Ru(cymene)(chd) adsorbed on Ru(10-15) precovered with 0.6 cymene per nm², 1.69 nm² cell, chd: 1,3-cyclohexadiene, cymene: p-cymene by optB88-vdW//rev-vdW-DF2 (remark: the same calculation in rev-vdW-DF2 missed its lab check on clean surfaces; an adsorbate's ring lies on the surface, and has nearly left its metal; it may split as it lands; the search may have missed a lower arrangement of the layer) => E_ads (negative if bound) -5.05 eV, adsorption energy penalty vs. the clean surface (positive = weaker binding) 0.46 eV